{"compound": "zinc on the hafnium site near the interface of a-HfO2 on a-In3GaZn2O8", "system": "0.1 Å into the amorphous In3GaZn2O8 from interface 1, at a site bonded to 6 O", "method": "TASK", "remark": "one site in one model; the glass itself may hold the carrier; involves a charge at which the stack's own anions bond to each other; the same calculation in HSE06 missed its lab check", "thermodynamic transition level ε(0/-2) relative to the valence band maximum of amorphous In3GaZn2O8 [eV]": 0.35}